Simulation summary

Formula; Case; Functional; Remark; Indium-115 quadrupolar coupling C_Q [MHz]
low-density a-InGaZnO4 (ρ = 5.53 g/cm³); "In atom (bonded to 6 O; 3.83 Å from the defect) at an O vacancy (charge 0; the missing O was bonded to 2 In and 2 Zn; nearest metals In at 1.6 Å, In at 1.9 Å, Zn at 2.4 Å, Zn at 3.1 Å and Ga at 3.6 Å)"; HSE06 on r²SCAN geometries; "such values missed their lab check, which had only other elements; a learned potential made the glass; the sign means little, as η is near 1"; 118